Computed values

We ran WC on Ag$_3$Au$_2$In$_2$Pd$_3$ (Pm) (ordered Pm structure with 29% unlike-atom pairs) and found that its density of states within about 0.2 eV of the Fermi level is 0.345 states/eV per atom.
When WSTe (P1) is calculated with MACE-MPA-0+D3(BJ) (machine-learned potential), the formation energy is -0.45 eV per atom.